Calculated properties

compound, symmetry, system, functional, result
GeP (germanium phosphide), "P4_2/m, No. 84", (110) face, DFT (r2SCAN), surface energy 0.36 J/m²
Cu2B2Se3S, "Pmn2_1, No. 31", (210) face, DFT (r2SCAN), surface energy 0.22 J/m²
Ti5Ta7C8, "R3m, No. 160", -, DFT (r2SCAN), volume 12.3 Å³ per atom
Sc2TiN3, "P-3m1, No. 164", -, DFT (r2SCAN), shear modulus 186 GPa; Young's modulus 444 GPa
Ca3MgZn6N6F2, "R3m, No. 160", -, DFT (r2SCAN), density 5.03 g/cm³; energy above competing phases 45 meV/atom; cohesive energy 3.69 eV/atom
Ru3Os6Ga3Al3GeSi8, "P-1, No. 2", -, DFT (r2SCAN), shear modulus 117 GPa; Young's modulus 297 GPa
TaMo, Pm-3m, spin-orbit: if heavy, "the Boltzmann equation for a metal (r2SCAN, scaled by Ziman's formula, with PBEsol's spin-orbit correction)", "phonon-limited resistivity at 77 K by Ziman's formula in r2SCAN, with any correction for spin-orbit coupling 0.61 μΩ cm"
Ba3Mn2O8 (barium manganate(V)), "R-3m, No. 166", -, r2SCAN+U, "strongest infrared line 763 cm⁻¹; strength of the strongest infrared line 3769 km/mol per formula unit; strength per volume of all the infrared lines 41.47 km/mol per Å³; share of the strongest infrared line in the strength of all 45 %; highest vibration at Γ, without the longitudinal shift 839 cm⁻¹"
InGa5N6, Pmc21, "temperature: 300, bands: hse06, carriers: holes, doping: 19", "AMSET (r2SCAN's bands fitted to HSE06's, with spin-orbit coupling)", Seebeck coefficient with 10¹⁹ holes per cm³ at 300 K by AMSET 392 μV/K; peak power factor with holes at 300 K by AMSET 28.4 μW/(cm K²); peak power factor with holes at 300 K by AMSET along the best axis 36.8 μW/(cm K²); ratio of the best axis's peak power factor with holes at 300 K by AMSET to the worst axis's at that doping 1.8; peak figure of merit with holes at 300 K for an assumed lattice 0.55
TaNiB2, C2/m, spin-orbit: if heavy, "Eliashberg theory (on r2SCAN's linear response, with PBEsol's spin-orbit correction)", "superconducting temperature by isotropic Eliashberg theory in r2SCAN, with any correction for spin-orbit coupling 0.0 K; superconducting temperature by anisotropic Eliashberg theory in r2SCAN, with any correction for spin-orbit coupling 0.1 K; electron-phonon coupling λ in r2SCAN, with any correction for spin-orbit coupling 0.32; logarithmic mean energy of the phonons that couple in r2SCAN, with any correction for spin-orbit coupling 31.3 meV; Sommerfeld coefficient γ in r2SCAN, with any correction for spin-orbit coupling 4.94 mJ/(mol K²); product of λ and the phonons' mean square energy in r2SCAN, with any correction for spin-orbit coupling 683 meV²"
MgGa2SiAs4, "I-4, No. 82", -, r2SCAN+rVV10, formation energy -0.39 eV per atom
LaInW2O8, I-4, -, DFT (r2SCAN), density 6.81 g/cm³; energy above competing phases 59 meV/atom; cohesive energy 6.25 eV/atom
CsSr2LaNi8P8, P4mm, -, DFT (r2SCAN), density 5.47 g/cm³; energy above competing phases 29 meV/atom; cohesive energy 4.46 eV/atom; states at Fermi level 0.61 per eV per atom
K3CuO3, "P-1, No. 2", -, r2SCAN+U, formation energy -1.24 eV per atom
InSbSeS2, "R-3m, No. 166", -, r2SCAN+rVV10, density 5.16 g/cm³; energy above competing phases 64 meV/atom; cohesive energy 3.32 eV/atom
SrHf2N3, "P-3m1, No. 164", -, DFT (r2SCAN), contrast of the reflectance between polarisations at 633 nm 40 points; mean ε2 of the transitions between bands from 800 to 2500 nm 5.1; mean absorption of a small sphere in water from 700 to 1350 nm 30.5 μm² per μm³; mean absorption of a small sphere in water from 400 to 700 nm 11.7 μm² per μm³